Calculated properties

Crystal; System; Functional; Remark; ΔE_uptake of the ligand [eV]
InF3(01-12); reaction In(N2H4)* + N2H4(g) → In(N2H4)2* at a top In atom (originally bonded to 6 F), 1.17 nm² cell; RPBE//r2SCAN+rVV10; "not checked against measurements; a state may be metastable"; 0.09